Computed values

Q: What does RPBE//r2SCAN+rVV10 give for the reaction H(g) → H(surface) on initially bare Ni(111), after adsorbing 4.8 H per nm² (0.62 nm² cell) (remark: r2SCAN+rVV10 missed its lab check; its electronic state is in doubt)?
A: The average reaction energy from zero to this coverage is -2.65 eV.